r²SCAN gives interstitial Al in Hf4CN3 (R-3m) (remark: with one N atom pushed out of its site) an intercalation voltage for one added Al atom of -2.65 V and a change in cell volume induced by one extra aluminum atom of 24.4 Å^3.
r²SCAN predicts that an interstitial Al atom (Al(i)) in TiGeSi (C2/c) (remark: with one Si atom pushed out of its site) has an intercalation voltage for one added Al atom of -0.88 V and a change in cell volume induced by one extra aluminum atom of 23.8 Å^3.
r²SCAN predicts that an interstitial Al atom (Al(i)) in ZnBeGe2N4 (I-4) (remark: with one Be atom pushed out of its site, may include the filling of a band) has an intercalation voltage for one added Al atom of -1.49 V.